Computed values

ordered ScGa2.5Al0.5 (space group Pbam), neutral vacancy on the Sc sublattice, 32 atoms per supercell
functional: r2SCAN
DOS near E_F (about ±0.4 eV): 0.340 states/eV per atom

CaAg3Ga3 (space group P21/m)
functional: r2SCAN
DOS near E_F (about ±0.4 eV): 0.346 states/eV per atom

Ba3Pd7In2 (space group C2/m)
functional: HSE06
DOS near E_F (about ±0.4 eV): 0.358 states/eV per atom

Hf9InGa26 (space group I-4m2)
functional: LDA
DOS near E_F (about ±0.4 eV): 0.276 states/eV per atom